DFT results

Calculations on Zn₂GaAl₃O₈ in Cm (uniaxial strain ε = +3% along [010]) with DFT-PBEsol yield a unit-cell parameter a of 17.07 Å, a cell parameter along the b axis of 3.183 Å, a c of 5.262 Å, a density of 4.787 g/cc, an average nearest-neighbor distance ⟨dNN⟩ of 1.899 Å and a d_min(Zn–first shell) of 1.948 Å.
Calculations on YSc₂GaN₄ in Cm with DFT-PBE yield an orientationally averaged effective hole mass (harmonic average) of 0.516 mₑ.